Simulation summary

Sn3GeHfSiN8 [Pm, no. 6]
functional: PBEsol
remark: doubtful: the cell and its end members may not have kept one structure
energy of mixing from Sn3GeSi2N8 and Sn3GeHf2N8 in the Pm structure: -9.401 meV/atom